DFT results

alpha-aluminum(III) oxide, (C_O + Ga_Al) complex, lowest-energy configuration for each charge state / DD-r²SCAN (remark: not checked against measurements) / charge-state transition level (−/2−) referenced to the VBM: 6.64 eV / pressure coefficient of ε(-1/-2) − EV: 31 meV/GPa / pressure dependence of the (-1/-2) level depth below EC, d(EC − ET)/dP: 19 meV/GPa
amorphous In-Ga-Zn-O (In:Ga:Zn = 3:2:1), In atom (with a share of the trapped electrons; neighbours O at 2.15, 2.25 and 2.32 Å; nearest metal Ga at 2.67 Å; 3.34 Å from the defect) at interstitial H (charge -1; as a hydroxyl; nearest metals Ga at 2.4 Å, Ga at 2.5 Å, In at 2.6 Å, In at 2.9 Å and Ga at 3.3 Å) / HSE06 on r²SCAN geometries (remark: such values missed their lab check, which had only other elements; a learned potential made the glass; metals trap two of the electrons, and in HSE06 such forms are almost never as stable as charge +1) / ¹¹⁵In quadrupole coupling C_Q (eQV_zz/h): -451 MHz / EFG tensor asymmetry: 0.45